Simulation summary

| formula | case | functional | remark | result |
|---|---|---|---|---|
| non-crystalline Al<sub>2</sub>O<sub>3</sub> with 7.2 surface OH groups per square nanometer | reaction O-[C3H9Si]* + MoO2Cl2 → O-MoOCl2(O[C3H9Si])* at a full inhibitor layer of hexamethyldisilazane (bound by SiMe3(NHSiMe3) + H* → SiC3H9* + SiC3H11N; 2.7 per nm²), 1.11 nm² cell | HSE06-D3(BJ)//r2SCAN+rVV10 | not checked against measurements; one patch of a glass that a learned potential made; the slab has a lower form | TS energy relative to separated reactants 0.81 eV; ΔE‡ (from the adsorbed state) 1.50 eV; reaction energy before product desorption, relative to the separated reactants -0.59 eV |
| bare Ru(0001) | reaction HfCl4 → HfCl3* + Cl* at a full inhibitor layer of trimethylamine (bound by NMe3 → C3H8N* + ½ H2; 3.2 per nm²), 1.57 nm² cell | r2SCAN+rVV10 | not checked against measurements; the inhibitors move aside, over an unknown barrier; the top may be a constrained point on the way into the layer | TS energy relative to separated reactants -0.35 eV; change in transition-state energy due to the inhibitor (inhibited − uninhibited, most favorable site on each) 2.46 eV |